Computed values

We ran r2SCAN on Hf₂W₂N₃ in Imm2 (-2% (010) biaxial strain) and found that its distance from W to its farthest first-shell neighbor is 2.269 angstrom and its relative change in the (010) interplanar spacing is 0.985 %. When W₄Te₇S in Pm (-0.75% (001) biaxial strain) is calculated with r2SCAN+D3(BJ), the distance from W to its farthest first-shell neighbor is 2.888 angstrom and the relative change in the (001) interplanar spacing is 0.695 %. We ran r2SCAN on MnP-type WP in Pnma (+1.5% uniaxial strain along [010]) and found that its distance from W to its farthest first-shell neighbor is 2.556 angstrom and its mean lateral strain ε_lat is -0.326 %. We ran r2SCAN on YWAs₃ in P2₁/m (-0.5% (001) biaxial strain) and found that its distance from W to its farthest first-shell neighbor is 2.619 angstrom and its relative change in the (001) interplanar spacing is 0.383 %. We ran r2SCAN on Ta₅W₂ in C2/m (-1.5% (001) biaxial strain) and found that its distance from W to its farthest first-shell neighbor is 2.816 angstrom and its relative change in the (001) interplanar spacing is 1.426 %. When W5Te8 in C2/m (-0.75% uniaxial strain along [001]) is calculated with r2SCAN, the distance from W to its farthest first-shell neighbor is 3.039 angstrom and the mean lateral strain ε_lat is 0.168 %. When WNi₂ in Cmcm (-1% (001) biaxial strain) is calculated with r2SCAN, the distance from W to its farthest first-shell neighbor is 2.591 angstrom and the relative change in the (001) interplanar spacing is 0.666 %. When TaWCo₆ in Pmm2 (-2% (001) biaxial strain) is calculated with PBEsol, the distance from W to its farthest first-shell neighbor is 2.568 angstrom and the relative change in the (001) interplanar spacing is 1.819 %. We ran r2SCAN on Mo2WPt6Cu3 in Cmmm (-1% biaxial strain in the (001) plane) and found that its distance from W to its farthest first-shell neighbor is 2.745 angstrom and its relative change in the (001) interplanar spacing is 1.161 %. We ran r2SCAN on ditungsten pentoxide (W₂O₅) in C2/c (-3% (001) biaxial strain) and found that its distance from W to its farthest first-shell neighbor is 2.097 angstrom and its relative change in the (001) interplanar spacing is 3.454 %. We ran r2SCAN on Ta₂NbW₈ in C2/m (at a pressure of 1.5 GPa) and found that its distance from W to its farthest first-shell neighbor is 2.792 angstrom and its change in cell volume is -0.519 %. We ran r2SCAN on WCr₁₀ in C2/m (+1% (010) biaxial strain) and found that its distance from W to its farthest first-shell neighbor is 2.944 angstrom and its relative change in the (010) interplanar spacing is -0.539 %. We ran r2SCAN+D3(BJ) on W₄S₄Te₃Se in Cm (-1.6% axial strain in the [010] direction) and found that its distance from W to its farthest first-shell neighbor is 2.700 angstrom and its mean lateral strain ε_lat is 0.281 %. We ran r2SCAN on W3Mo4 in Fmm2 (+1.6% uniaxial strain along [001]) and found that its distance from W to its farthest first-shell neighbor is 2.767 angstrom and its mean lateral strain ε_lat is -0.470 %. We ran r2SCAN on WMoRuNi in Pmm2 and found that its distance from W to its farthest first-shell neighbor is 2.754 angstrom. When YWN₃ in C2/c (at a pressure of 7.5 GPa) is calculated with HSE06, the distance from W to its farthest first-shell neighbor is 1.912 angstrom and the change in cell volume is -10.47 %.